Simulation summary

We ran HSE06 hybrid DFT on a (010) slab of Cu4Pd (space group #12) (thickness t = 3.7 Å) (remark: doubtful: the k-mesh, or the interpolation on it, may be too coarse) and found that its work function is 4.65 eV.

We ran HSE06 hybrid DFT on the point defect In_Sn (site 6 of 6) in CGe5Sn6 (space group #1) (1 out of 12) and found that its density of states within about 0.4 eV of the Fermi level is 0.127 states/eV per atom.

We ran r²SCAN+SOC on the (010) surface of Ga2AlNAs2 (space group Cm) (3.7 Å film) and found that its ionization potential is 5.79 eV.

When CCsNSe (space group #62) is calculated with PET-MAD-S 1.6 (machine-learned potential), the volume is 28.2 Å³/atom.

When a (010) slab of Al3GaInP5 (space group #44) (thickness t = 7.8 Å) is calculated with GGA-PBEsol, the surface energy is 0.89 J/m2.

When the point defect Ga_i⁰ in Al3As2GaSb2 (space group #115) (32-site supercell, all Δμ = 0 relative to the elemental phases) is calculated with MACE-MPA-0+D3(BJ) (machine-learned potential), the formation energy is 1.34 eV.

We ran HSE12 on the point defect Mo_Ta⁰ in MoNbRhTa (space group #216) (supercell size: 32 atoms) and found that its density of states within about 0.4 eV of the Fermi level is 0.598 states/eV per atom.

When a (100) slab of Ga2PoSe4 (space group #87) (thickness t = 11.3 Å) is calculated with OFR2, the ionization potential is 5.60 eV.

When a (110) slab of CoNiPt2 (space group #123) (thickness t = 7.5 Å) is calculated with r2SCAN meta-GGA, the surface energy is 2.19 J/m2.

When Ga substituting for Al (site 2 of 2) in TiNb2Ru6Al3 (space group C2/m) (1 in 6) is calculated with GGA-PBEsol, the density of states within about 0.4 eV of the Fermi level is 0.479 states/eV per atom.

We ran GGA-PBEsol on AuGa2RhSr (space group #129) (remark: without LO-TO splitting) and found that its highest zone-center phonon is 246 cm-1.

When MgPb6S7 (space group C2/m) is calculated with r2SCAN meta-GGA, the electron effective mass is 0.23 m_e.

We ran DFT-LDA on a slab cut parallel to the (001) plane of Ta2W (t ≈ 10 Å, outermost Ta atoms replaced with Ti) and found that its work function is 3.51 eV.

When a (100) slab of RuV7 (space group #139) (thickness t = 8.4 Å) is calculated with HSE06 hybrid DFT, the density of states within about 0.2 eV of the Fermi level is 0.772 states/eV per atom.

We ran PBEsol+U on the point defect Ta_Nb in Nb2O6Sn (space group #15) (1 out of 8) and found that its computed widest gap near the Fermi level is 1.853 eV and its computed gap between filled and empty levels is 1.853 eV. As measured, undoped Nb2O6Sn (C2/c) has an optical gap of 2.3 eV (powder, diffuse reflectance).

When the (11-20) surface of InSnBr3 (space group R3c) (11.9 Å film) is calculated with HSE06 hybrid DFT (remark: doubtful: the cells may differ in a second way, such as a distortion that only some of them made, so their differences needn't come from the stated change), the computed smallest direct gap is 2.971 eV.

When the point defect V_W⁰ (site 3 of 4) in SSe3W2 (space group #25) (24-site supercell, all Δμ = 0 relative to the elemental phases) is calculated with rVV10 (remark: doubtful), the formation energy is 4.62 eV.

We ran r2SCAN meta-GGA on the point defect Nb_W (site 2 of 2) in C4HfW3 (space group #2) (1 out of 12) (remark: doubtful: the cells may differ in a second way, such as a distortion that only some of them made, so their differences needn't come from the stated change) and found that its density of states within about 0.4 eV of the Fermi level is 0.285 states/eV per atom.

We ran r²SCAN+SOC on the point defect V_Ga⁰ in Al2GaY (space group #123) (supercell size: 32 atoms) and found that its density of states within about 0.4 eV of the Fermi level is 0.354 states/eV per atom.

We ran r²SCAN+D3(BJ) on the point defect Na_Sr in Ca2NSrZn (space group #47) (1 out of 6) and found that its substitution energy is 1.04 eV.

We ran LAK on the point defect Mo_P in Ag3PSe4 (space group #218) (1 out of 4) and found that its net spin moment of the cell is 1 μB and its largest spin moment on one atom is 1.086 μB.

We ran r2SCAN meta-GGA on a neutral N vacancy (site 3 of 5) in Hf5TiCN5 (space group Pm) (24-atom cell) and found that its mean outward shift of the defect site's first shell of neighbours is 0.054 Å and its largest shift of a host atom is 0.110 Å.

When Sn3Se4 (space group R-3m) is calculated with GGA-PBEsol, the density of states within about 0.2 eV of the Fermi level is 0.466 states/eV per atom.

We ran r2SCAN meta-GGA on the point defect Pb_Sn (8-fold site) in Sn4Zr5 (space group #193) (x_Pb = 6.25%) and found that its lattice constant a is 8.822 Å, its lattice constant c is 5.982 Å, its mean distance from the doped site to its 8 nearest neighbours is 2.934 Å and its change in volume per atom is 0.345 %.

We ran GGA-PBEsol on GeBiSbTe4 (space group P2) and found that its density of states within about 0.4 eV of the Fermi level is 0.310 states/eV per atom.

When a slab cut parallel to the (100) plane of Fe10Si (around 10 Å in thickness) is calculated with optB88-vdW, the magnetic moment is 2.11 μB/atom.

When the point defect V_Zn⁰ (site 1 of 5) in CdS5TeZn5 (space group #156) (supercell size: 36 atoms) is calculated with HSE06 hybrid DFT, the computed widest gap near the Fermi level is 2.036 eV and the computed gap between filled and empty levels is 0.000 eV.

When the (100) surface of LaGa2Al4 (space group Cmmm) (8.5 Å film) is calculated with r2SCAN meta-GGA, the surface energy is 0.89 J/m2.

When CoCu (space group #166) is calculated with HSE06 hybrid DFT (remark: doubtful: the cells may be in different spin or electronic states, so their differences needn't come from the stated change), the density of states within about 0.2 eV of the Fermi level is 0.336 states/eV per atom and the spin polarisation near the Fermi level is -35.60 %.

We ran PET-OMat-S (machine-learned potential) on a (100) slab of B2CCo2Gd (space group #139) (thickness t = 5.3 Å) and found that its surface energy is 2.19 J/m2.

When the point defect In_As⁰ (site 3 of 3) in As3In6P2Sb (space group #5) (supercell size: 36 atoms) is calculated with MGGAC, the computed widest gap near the Fermi level is 0.351 eV and the computed gap between filled and empty levels is 0.000 eV.

When the point defect Cu_Ni in AlNiPdRh (space group #216) (1 out of 8) is calculated with r2SCAN meta-GGA, the lattice constant a is 5.948 Å, the mean distance from the doped site to its 8 nearest neighbours is 2.580 Å and the change in volume per atom is 0.368 %.